Computed values

formula; space group; method; result
TlCrBr2F; P4/mmm, tetragonal; r2SCAN+U+rVV10; volume 23.5 Å³/atom
La2CoSe; Cmcm, orthorhombic; r2SCAN+rVV10; "field gradient Vzz (Co) -0.81 ×10²¹ V/m²; field gradient's asymmetry (Co) 0.84; quadrupole coupling size (Co) 8.21 MHz; highest NQR line (Co) 1.62 MHz; field gradient Vzz (Se) 1.70 ×10²¹ V/m²; field gradient's asymmetry (Se) 0.18"
TiMnRhGe; F-43m, cubic; HSE06; calculated band gap 1.02 eV
YNiF5; C2/c; r2SCAN+U; formation energy -3.49 eV/atom
copper antimony ditelluride; Pnma, orthorhombic; r2SCAN+rVV10; "electron mass within layers 0.31 m_e; electron density of states mass 0.93 m_e; effective density of conduction states at 300 K 2.2e+19 per cm³; distance to the next conduction band 0.00 eV; hole mass 0.96 m_e; hole mass within layers 0.93 m_e"
VCoGa2; P4/mmm, tetragonal; r2SCAN; "unscreened plasma energy of free electrons 3.51 eV; lowest plasmon 18.23 eV; plasmonic quality −ε1/ε2 at 633 nm 0.02; sunlight absorbed by an opaque piece 44 %; daylight through a 10 nm film 28 %; mean interband ε2 from 800 to 2500 nm 41"
HfRhIn5; P4/mmm, tetragonal; r2SCAN; "interband ε2 (3 eV) 17; interband ε2 (5 eV) 8.0"
Zr4O5N2; I4cm, tetragonal; r2SCAN; bulk modulus 228 GPa